Calculated properties

compound, space group, case, experiment, theory, remark, result
AuIrLa₃, Cmcm, -, -, DFT (r2SCAN), -, heat of formation -0.8 eV/atom
ordered Sn₀.₂Ge₀.₈S₀.₄Se₀.₆, R3m, "(112̄0) surface plane, 5.9 Å film", -, DFT (r2SCAN), "doubtful: the cells may differ in a second way, such as a distortion that only some of them made, so their differences needn't come from the stated change", electron affinity χ 4.1 eV
ordered Ba₀.₈Sr₀.₂O, I4/m, "H_O defect (next to 4 Ba and 2 Sr), 1 in 20", -, DFT (PBEsol), -, calculated maximum bandgap in the neighbourhood of the Fermi energy 1.999 eV; calculated energy gap between occupied and unoccupied states 0.000 eV
BiS₃Sc, P2₁/m, "Sb_S defect (next to 3 Bi), 1 in 24", -, DFT (PBEsol), -, total magnetic moment per cell 1 μ_B; maximum site-projected spin moment 0.336 μ_B
ordered In₀.₈₇₅Ga₀.₁₂₅Se, -, "neutral Se_In defect (site 1 of 3) in a sheet, 32-atom cell", -, DFT (r2SCAN), doubtful, electron affinity χ 5.5 eV
CoHfSi, Pnma, "Mo_Co defect, 1 in 8", -, SOGGA11, -, density of electronic states g(E) within roughly 0.4 eV on either side of the Fermi level 0.688 states/eV per atom
Ac₃IO₄, P4/mmm, -, -, revPBE0, -, calculated maximum bandgap in the neighbourhood of the Fermi energy 4.665 eV; calculated energy gap between occupied and unoccupied states 4.665 eV
WTiSiGe3, C2, -, -, revTPSS, -, reflectivity at 589 nm 55.36 %; RI at 589 nm 4.183; imaginary part of the refractive index at 589 nm 3.258; RI at 193 nm 1.828; imaginary part of the refractive index at 193 nm 3.630
Sr2Au4InSn3, C222, "Ga substituting for Au (site 2 of 3), 1 in 12", -, hybrid DFT (HSE06), -, substitution energy 0.1 eV
BeMgTe₄Zn₂, P3m1, "Al_Zn defect (site 1 of 2), 1 in 8", -, hybrid DFT (HSE06), -, calculated maximum bandgap in the neighbourhood of the Fermi energy 2.117 eV; calculated energy gap between occupied and unoccupied states 0.000 eV
Mg₃O₁₄P₂Pb₃Te, P321, "N_O defect (site 3 of 3), 1 in 28", "undoped Mg3O14P2Pb3Te (trigonal, P321): band gap = 4.96 eV", r²SCAN+rVV10, doubtful, calculated maximum bandgap in the neighbourhood of the Fermi energy 2.174 eV
InS₂Sb, Cm, -, -, rVV10, -, volume 27 Å^3/atom
SrCuNiP2, I-4m2, "(100) surface, 8.0 Å film", -, HSEsol, -, work function φ 3.6 eV
ordered LiBa₀.₅Sr₀.₂₅Ca₀.₂₅Bi, C2/m, -, -, LC-ωPBE, -, volume 30 Å^3/atom
La₆O₁₂U, R3̄, "neutral Va_La defect, 38-atom cell", -, DFT (r2SCAN), -, calculated maximum bandgap in the neighbourhood of the Fermi energy 1.178 eV; calculated energy gap between occupied and unoccupied states 0.079 eV
HgMg₂S₃SnTe, Imm2, -, -, DFT (PBEsol), -, heat of formation -0.7 eV/atom
Na₅O₆Pu, C2/m, -, -, DFT (PBEsol), -, lattice parameter a 5.786 angstrom; length of lattice vector b 9.939 angstrom; unit cell dimension c 5.715 angstrom
CaMg₆Y₂, P6/mmm, "(101̄0) surface plane, 15.6 Å film", -, DFT (r2SCAN), -, specific surface energy 0.9 J/m²
RbHgF2Br, P21/m, "(010) surface, 9.7 Å film", -, DFT (PBEsol), -, calculated direct band gap 2.538 eV
wolframite-type MgO₄W, -, "Ag_W defect, 1 in 4", -, DSH, -, calculated energy gap between occupied and unoccupied states 2.597 eV; total magnetic moment per cell 1 μ_B; maximum site-projected spin moment 0.697 μ_B
As₂SSc₃, Immm, -, -, mBEEF, doubtful: it includes the strain energy of another functional's geometry, heat of formation -1.7 eV/atom
IrLiMnO₆, P312, "(112̄0) surface plane, 10.0 Å film", -, BEEF-vdW, doubtful: it includes the strain energy of another functional's geometry, specific surface energy 0.4 J/m²
Ge4Si, C2/m, -, -, DFT (r2SCAN), -, volume 22 Å^3/atom
TaTi3Mo5, Cm, -, -, EAM (force field), -, transverse sound velocity v_t of the polycrystalline aggregate 3.067 km s⁻¹; Debye temperature from elastic constants 401.7 K